Computed values

When the band of the antisymmetric C-H stretch of CH3 bonded to N (the higher in wavenumber of 2 such; 3 modes per cell) at the reacting site before the step O-Hf(C5H5)(NMe2)2* → O-HfH(C5H5)(NMe2)* + MeN=CH2 (earlier: HfCp(NMe2)3 binds at O-H and loses NMe2 as HNMe2) on α-cristobalite SiO$_2$(101) slab bearing 4.9 single silanols (≡Si-OH) per square nanometer of surface (in-plane cell area of 1.6 nm²) is calculated with rev-vdW-DF2 (remark: not checked against measurements), the infrared intensity (per cell, field normal to the surface) is 4.8 km/mol.
We ran r2SCAN+rVV10 on the band of the bend of SiH bonded to three Si (6 modes per cell) at the reacting site after the step AsH3(g) → AsH2* + H* (at two bonded surface atoms (bare Si and bare Si)) on otherwise hydrogen-terminated Si(110) surface (in-plane cell area of 1.3 nm²) (remark: not checked against measurements; this method's intensities are noisy on Si and Ge, and weak ones by twofold or more; the product may have lower forms) and found that its infrared intensity (per cell, field normal to the surface) is 3.3 km/mol.